Calculated properties

* vitreous SiO2, one HF molecule, at one supercell's bottleneck, ringed by 9 Si and 9 O atoms and centred 2.19 Å from the nearest atom of the empty host, with a closest H–O contact of 1.76 Å: rev-vdW-DF2 on r2SCAN+rVV10 geometries (remark: not checked against measurements; a learned potential made the glass) percolation barrier for permeation through the glass, measured from the free gas 0.22 eV, percolation barrier for diffusion through the glass, measured from the deepest site 0.67 eV